Computed values

Formula	Symmetry	System	Method	Remark	Result
SiMoN2F4	Amm2	-	AM05	doubtful	hole effective mass (harmonic mean over directions) 1.639 m_e
orthorhombic Al2 As3 In1	Cmc2_1	-	DFT (PBE)	-	mean atomic volume 25.3 A^3/atom
B1 Sb1	-	2D sheet, +1.2% biaxial strain in its plane	PBE+D3(BJ)	-	conduction band minimum below the vacuum level 4.21 eV
monoclinic Cl2 Mn1	C2/m	-	r2SCAN0	-	net magnetic moment μ 0.00 Bohr magnetons per atom
VPtTe4	P2/m	+2.4% biaxial strain in the (001) plane, other dimensions held	MACE-MPA-0 (machine-learned potential)	-	ΔE vs. the undeformed cell 6.638 meV atom⁻¹; ⟨σ_∥⟩ (tension positive) 1.513 GPa
tetragonal Ca3 Hg2	P4/mbm	+1.5% biaxial strain in the (110) plane	DFT-LDA	-	calculated E_gap 0.00 eV
monoclinic ordered Mg0.5Zn0.5H2O2	P2/m	+1.2% biaxial strain in the (100) plane	PBE+D3(BJ)	-	lowest zone-center optical phonon frequency (negative if imaginary) 145.1 cm-1; average ε_∞ 2.997; zero-frequency electronic refractive index (directional average) 1.731
In4SeS3	P-3m1	P-3m1 order with 17% unlike pairs	r2SCAN+D3(BJ)	-	heat of formation -0.72 eV per atom